Formula  System  Functional  Remark  Result
scission by aqueous HF2⁻ of the Zr–N bond in a ZrF3-NH2 cluster modeling the oxidized surface of zirconium nitride  3 additional explicit water molecules, 1 M etchant, pathway in which the metal first binds the incoming group  DLPNO-CCSD(T)/CBS//B3LYP-D4 plus ωB97M-V/SMD solvation  this method missed its lab check; the metal has fewer neighbors than in many solids, so may react far more easily than its film; the metal may hold too few waters; ωB97M-V's barriers on metals are below measured ones  Gibbs energy barrier at 25 °C (largest rise from the reactants or any minimum reached first) 48.6 kJ/mol; log10 of the Eyring rate per bond in s⁻¹ (25 °C, 1 mol/L of etchant) 4.3
wet-etch step in which HCl in water breaks the Ga-N bond of the GaN cluster model GaCl2(H2O)-NH2  pathway with the new ligand coordinating to the metal first, 3 additional explicit waters, preformed etchant complex at 1 mol/L  LC-ωPBE-D3(BJ)/SMD//B3LYP-D4  this method missed its lab check; the metal has fewer neighbors than in many solids, so may react far more easily than its film; the metal may hold too few waters; ωB97M-V's barriers on metals are below measured ones  Gibbs energy barrier at 25 °C (largest rise from the reactants or any minimum reached first) 47.2 kJ/mol; log10 of the Eyring rate per bond in s⁻¹ (25 °C, 1 mol/L of preassociated etchant) 4.5
cleavage of the Si–N bond of the silicon nitride cluster model Si(OH)F2-NHSiH3 by H3PO4 in aqueous solution  extra explicit waters: 3, etchant: 1 M, mechanism: associative  LC-ωPBE-D3(BJ)/SMD//B3LYP-D4  this method missed its lab check; ωB97M-V's Si-N barriers are far below those from measured etch rates  Gibbs energy barrier at 25 °C (largest rise from the reactants or any minimum reached first) 32.4 kJ/mol; log10 of the Eyring rate per bond in s⁻¹ (25 °C, 1 mol/L of etchant) 7.1
breaking of the silicon-silicon bond in SiH2(SiH3)-SiH3 (a molecular model of silicon) by the HF2⁻ ion in water  no further explicit waters, etchant at 1 mol/L, an alternative to the lowest path found, direct path with no adduct  ωB97M-V/C-PCM//B3LYP-D4  this method missed its lab check; with so few waters the barrier may be far off  Gibbs energy barrier at 25 °C (largest rise from the reactants or any minimum reached first) 75.1 kJ/mol
Si(OH)3-Si(GeH3)3 + H2O2 reaction in water (Si-Si bond oxidation, SiGe cluster model)  multistep oxidation in 1 M etchant with 3 extra explicit solvent waters  LC-ωPBE-D3(BJ)/SMD//B3LYP-D4  this method missed its lab check  Gibbs energy barrier at 25 °C (largest rise from the reactants or any minimum reached first) 118.7 kJ/mol; log10 of the Eyring rate per bond in s⁻¹ (25 °C, 1 mol/L of etchant) -8.0
cleavage of the Ge-O bond in the Ge model cluster Ge(GeH3)3-OH by aqueous HCl  3 extra explicit H2O, [preassociated etchant] = 1 M, direct route, no adduct  LC-ωPBE-D3(BJ)/SMD//B3LYP-D4  this method missed its lab check; a deeper minimum may come first, from which it would be higher  Gibbs energy barrier at 25 °C (largest rise from the reactants or any minimum reached first) 24.2 kJ/mol; log10 of the Eyring rate per bond in s⁻¹ (25 °C, 1 mol/L of preassociated etchant) 8.6
aqueous Si-H bond oxidation of SiH3-H by H2O2 (with NH3)  cluster + 3 explicit waters, 1 mol dm⁻³ etchant as a preassociated complex, competing non-lowest path, single-step oxidation  ωB97M-V/C-PCM//B3LYP-D4  this method missed its lab check  Gibbs energy barrier at 25 °C (largest rise from the reactants or any minimum reached first) 122.9 kJ/mol
aqueous-phase hydrolysis of the W-O linkage by water in the WO2(OH)-OWO2OH cluster representing WO3  microsolvated with 1 extra H2O, in neat H2O, hydrolysis mechanism  LC-ωPBE-D3(BJ)/SMD//B3LYP-D4  this method missed its lab check; the metal has fewer neighbors than in many solids, so may react far more easily than its film; the metal may hold too few waters; ωB97M-V's barriers on metals are below measured ones; forms with a further bridge, which can be much lower, were left out  Gibbs energy barrier at 25 °C (largest rise from the reactants or any minimum reached first) 36.9 kJ/mol; log10 of the Eyring rate per bond in s⁻¹ (25 °C, in pure water) 6.3
aqueous cleavage of the Si-H bond of SiH2(NH2)-H (a cluster model of hydrogen-rich nitride or polysilazane) by HF  3 additional explicit waters, etchant concentration 1 mol/L, associative mechanism, alternative to the lowest-energy path located  ωB97M-V/C-PCM//B3LYP-D4  this method missed its lab check  Gibbs energy barrier at 25 °C (largest rise from the reactants or any minimum reached first) 116.1 kJ/mol
Si-Si bond breaking in SiF2-Si by H2O with H3PO4 assistance, edge site, ten-atom Si cage with H termination, (100)-face cluster model, aqueous  extra explicit waters: 3, etchant: 1 M, mechanism: associative  LC-ωPBE-D3(BJ)/SMD//B3LYP-D4  this method missed its lab check  Gibbs energy barrier at 25 °C (largest rise from the reactants or any minimum reached first) 94.2 kJ/mol; log10 of the Eyring rate per bond in s⁻¹ (25 °C, 1 mol/L of etchant) -3.7
Si–O bond scission by H2PO4⁻(aq) in the As-doped oxide cluster model Si(OH)3-OAs(OH)2  extra explicit waters: 3, etchant: 1 M, mechanism: associative  r²SCAN-D4/SMD//B3LYP-D4  this method missed its lab check  Gibbs energy barrier at 25 °C (largest rise from the reactants or any minimum reached first) 47.9 kJ/mol; log10 of the Eyring rate per bond in s⁻¹ (25 °C, 1 mol/L of etchant) 4.4
cleavage of Si-O in Si(OSiH3)2(OH)-OH by OH⁻ in water, Si(OSiH3)2(OH)-OH being a cluster model of SiO2  extra explicit waters: 3, etchant: 1 M, mechanism: associative  ωB97M-V/C-PCM//B3LYP-D4  this method missed its lab check  Gibbs energy barrier at 25 °C (largest rise from the reactants or any minimum reached first) 53.4 kJ/mol; log10 of the Eyring rate per bond in s⁻¹ (25 °C, 1 mol/L of etchant) 3.4
the aqueous cleavage of the Si-O bond of Si(OH)2F-OH by HO2⁻ (keeping its O-O bond)  3 further explicit waters, etchant at 1 mol/L, associative path  PBE0-D3(BJ)/SMD//B3LYP-D4  this method missed its lab check  Gibbs energy barrier at 25 °C (largest rise from the reactants or any minimum reached first) 60.9 kJ/mol; log10 of the Eyring rate per bond in s⁻¹ (25 °C, 1 mol/L of etchant) 2.1
aqueous-phase oxidation of the Si-Si bond of SiH(OSiH3)(SiH3)-SiH3 (Si native-oxide cluster model) by H2O2 + HCl  3 extra explicit water molecules, etchant 1 M with components pre-complexed, non-lowest alternative, multi-step oxidation  PBE0-D3(BJ)/SMD//B3LYP-D4  this method missed its lab check  Gibbs energy barrier at 25 °C (largest rise from the reactants or any minimum reached first) 111.1 kJ/mol
NH2OH-induced W-O bond rupture in the WO2(OH)-OWO2OH cluster model of WO3 in aqueous media with the reagent's O as the donor atom  +3 explicit H₂O, c(etchant) = 1 mol/L, metal first coordinates the entering group, alternative to the most favorable path found  LC-ωPBE-D3(BJ)/SMD//B3LYP-D4  this method missed its lab check; the metal has fewer neighbors than in many solids, so may react far more easily than its film; the metal may hold too few waters; ωB97M-V's barriers on metals are below measured ones; forms with a further bridge, which can be much lower, were left out  Gibbs energy barrier at 25 °C (largest rise from the reactants or any minimum reached first) 45.6 kJ/mol
W-O bond cleavage in WO2(OH)-OWO2OH by (COOH)2(aq), with WO2(OH)-OWO2OH as a model cluster for WO3  +3 explicit H₂O, c(etchant) = 1 mol/L, metal first coordinates the entering group, alternative to the most favorable path found  LC-ωPBE-D3(BJ)/SMD//B3LYP-D4  this method missed its lab check; rough, as a constrained structure stands in for a saddle; the metal has fewer neighbors than in many solids, so may react far more easily than its film; the metal may hold too few waters; ωB97M-V's barriers on metals are below measured ones; forms with a further bridge, which can be much lower, were left out  Gibbs energy barrier at 25 °C (largest rise from the reactants or any minimum reached first) 47.3 kJ/mol
Si–O bond cleavage in Si(OSiH3)F2-OSiH3 (a cluster model of SiO2) by F⁻ in aqueous solution  extra explicit waters: 4, etchant: 1 M, mechanism: associative  ωB97M-V/C-PCM//B3LYP-D4  this method missed its lab check  Gibbs energy barrier at 25 °C (largest rise from the reactants or any minimum reached first) 51.4 kJ/mol; log10 of the Eyring rate per bond in s⁻¹ (25 °C, 1 mol/L of etchant) 3.8
aqueous-phase hydrolysis of the Si-Ge linkage by water in the Si(GeH3)(SiH3)(OH)-GeH3 cluster representing SiGe  microsolvated by 3 additional waters, in pure water, direct adduct-free channel  LC-ωPBE-D3(BJ)/SMD//B3LYP-D4  this method missed its lab check; ωB97M-V's barriers for Ge and SiGe are far above those from measured etch rates  Gibbs energy barrier at 25 °C (largest rise from the reactants or any minimum reached first) 99.9 kJ/mol; log10 of the Eyring rate per bond in s⁻¹ (25 °C, in pure water) -4.7
Si-Si bond of SiF-Si at a corner of an H-terminated ten-atom silicon cluster (a (111) surface model), oxidized by H2O2 in the presence of HF in water  nonconcerted oxidation, 3 additional explicit H₂O, 1 M preformed etchant complex  PBE0-D3(BJ)/SMD//B3LYP-D4  this method missed its lab check  Gibbs energy barrier at 25 °C (largest rise from the reactants or any minimum reached first) 74.3 kJ/mol; log10 of the Eyring rate per bond in s⁻¹ (25 °C, 1 mol/L of preassociated etchant) -0.2
acid hydrolysis of the Si-C bond of SiF3-CH2F by H3O⁺ in water (cluster model of an as-deposited or plasma-treated low-k film)  extra explicit waters: 3, etchant: 1 M, mechanism: associative  PBE0-D3(BJ)/SMD//B3LYP-D4  this method missed its lab check; probably too high, as the hydronium must stay beside the bond  Gibbs energy barrier at 25 °C (largest rise from the reactants or any minimum reached first) 164.2 kJ/mol; log10 of the Eyring rate per bond in s⁻¹ (25 °C, 1 mol/L of etchant) -16.0
Ti–O bond cleavage in Ti(OH)3-OTi(OH)3 (a cluster model of TiO2) by F⁻ in aqueous solution  no further explicit solvent waters, etchant at 1 M, metal binds the new group first  LC-ωPBE-D3(BJ)/SMD//B3LYP-D4  this method missed its lab check; the metal has fewer neighbors than in many solids, so may react far more easily than its film; the metal may hold too few waters; with so few waters the barrier may be far off; ωB97M-V's barriers on metals are below measured ones; forms with a further bridge, which can be much lower, were left out  Gibbs energy barrier at 25 °C (largest rise from the reactants or any minimum reached first) 47.2 kJ/mol; log10 of the Eyring rate per bond in s⁻¹ (25 °C, 1 mol/L of etchant) 4.5
Si(CH3)(OH)2-NHSiH3 + OH⁻ + N(CH3)4⁺ reaction (aqueous, Si-N cleavage, SiCN cluster model)  reactants plus 3 explicit H2O, preformed etchant complex conc. 1 M, associative mechanism  r²SCAN-D4/SMD//B3LYP-D4  this method missed its lab check; ωB97M-V's Si-N barriers are far below those from measured etch rates  Gibbs energy barrier at 25 °C (largest rise from the reactants or any minimum reached first) 63.9 kJ/mol; log10 of the Eyring rate per bond in s⁻¹ (25 °C, 1 mol/L of preassociated etchant) 1.6
wet-etch step in which HF in water breaks the Si-Ge bond of the SiGe cluster model SiH2(GeH3)-GeH3  6 additional explicit waters, etchant concentration 1 mol/L, associative mechanism, alternative to the lowest-energy path located  ωB97M-V/C-PCM//B3LYP-D4  this method missed its lab check; ωB97M-V's barriers for Ge and SiGe are far above those from measured etch rates  Gibbs energy barrier at 25 °C (largest rise from the reactants or any minimum reached first) 99.2 kJ/mol
the aqueous cleavage of the Si-Si bond of SiH(SiH3)2-SiH3 (a cluster model of silicon) by F⁻  1 further explicit water, etchant at 1 mol/L, associative path  PBE0-D3(BJ)/SMD//B3LYP-D4  this method missed its lab check; with so few waters the barrier may be far off  Gibbs energy barrier at 25 °C (largest rise from the reactants or any minimum reached first) 84.7 kJ/mol; log10 of the Eyring rate per bond in s⁻¹ (25 °C, 1 mol/L of etchant) -2.0
the aqueous cleavage of the Si-N bond of Si(OH)2F-NHSiH3 (a cluster model of silicon nitride) by water (helped by NH3)  3 further explicit waters, etchant at 1 mol/L, associative path  LC-ωPBE-D3(BJ)/SMD//B3LYP-D4  this method missed its lab check; ωB97M-V's Si-N barriers are far below those from measured etch rates  Gibbs energy barrier at 25 °C (largest rise from the reactants or any minimum reached first) 40.9 kJ/mol; log10 of the Eyring rate per bond in s⁻¹ (25 °C, 1 mol/L of etchant) 5.6
reaction of Si(OH)F2-OH with HF and H3PO4 in water that cleaves its Si-O bond  reactants plus 3 explicit H2O, preformed etchant complex conc. 1 M, associative mechanism  PBE0-D3(BJ)/SMD//B3LYP-D4  this method missed its lab check  Gibbs energy barrier at 25 °C (largest rise from the reactants or any minimum reached first) 34.5 kJ/mol; log10 of the Eyring rate per bond in s⁻¹ (25 °C, 1 mol/L of preassociated etchant) 6.8
the aqueous cleavage of the Si-Si bond of Si(OH)3-SiH(SiH3)2 (a cluster model of silicon) by water  3 further explicit waters, in pure water, associative path  ωB97M-V/C-PCM//B3LYP-D4  this method missed its lab check  Gibbs energy barrier at 25 °C (largest rise from the reactants or any minimum reached first) 92.4 kJ/mol; log10 of the Eyring rate per bond in s⁻¹ (25 °C, in pure water) -3.4
the aqueous cleavage of the Ge-Si bond of GeH3-SiH3 (a cluster model of SiGe) by F⁻ with NH4⁺  3 further explicit waters, etchant at 1 mol/L, its parts already together, direct path with no adduct  PBE0-D3(BJ)/SMD//B3LYP-D4  this method missed its lab check; rough, as its top isn't a saddle; ωB97M-V's barriers for Ge and SiGe are far above those from measured etch rates  Gibbs energy barrier at 25 °C (largest rise from the reactants or any minimum reached first) 167.7 kJ/mol; log10 of the Eyring rate per bond in s⁻¹ (25 °C, 1 mol/L of preassociated etchant) -16.6
cleavage of the Si-C bond of SiF3-CH2OH by water in aqueous solution, with SiF3-CH2OH as a cluster model of a low-k film as made or after a plasma  microsolvated by 3 additional waters, in pure water, associative channel, not the lowest located  ωB97M-V/SMD//B3LYP-D4  this method missed its lab check  Gibbs energy barrier at 25 °C (largest rise from the reactants or any minimum reached first) 133.5 kJ/mol
B–O bond cleavage in B(OH)2-OSi(OH)3 (a borosilicate glass cluster model) by OH⁻ in aqueous solution  extra explicit waters: 4, etchant: 1 M, mechanism: associative  LC-ωPBE-D3(BJ)/SMD//B3LYP-D4  this method missed its lab check  Gibbs energy barrier at 25 °C (largest rise from the reactants or any minimum reached first) 44.2 kJ/mol; log10 of the Eyring rate per bond in s⁻¹ (25 °C, 1 mol/L of etchant) 5.1
aqueous cleavage of the Si-O bond of Si(OH)3-OGe(OH)3 (a cluster model of SiGe's oxide) by HF with H3PO4  with 3 extra waters treated explicitly, 1 mol L⁻¹ preassembled etchant, via an associative path other than the lowest path identified  ωB97M-V/SMD//B3LYP-D4  this method missed its lab check  Gibbs energy barrier at 25 °C (largest rise from the reactants or any minimum reached first) 65.4 kJ/mol
the aqueous cleavage of the Si-Ge bond of SiH2(GeH3)-GeH3 (a cluster model of SiGe) by HF2⁻  2 further explicit waters, etchant at 1 mol/L, associative path  LC-ωPBE-D3(BJ)/SMD//B3LYP-D4  this method missed its lab check; ωB97M-V's barriers for Ge and SiGe are far above those from measured etch rates  Gibbs energy barrier at 25 °C (largest rise from the reactants or any minimum reached first) 102.0 kJ/mol; log10 of the Eyring rate per bond in s⁻¹ (25 °C, 1 mol/L of etchant) -5.1